Computed values

At the HISS level, near-interface oxygen vacancy in a-ZrO2/a-Al2O3 (1.7 Å into the amorphous ZrO2 from interface 2, at a site bonded to 1 Al + 2 Zr) (remark: one site in one model; the glass itself may hold the carrier; includes a wider rearrangement of the stack; the carrier is trapped on other atoms nearby; not converged with the cell's size; the same calculation in HSE06 missed its lab check) shows a transition level above valence band of amorphous ZrO2 (+1/0) of 5.60 eV.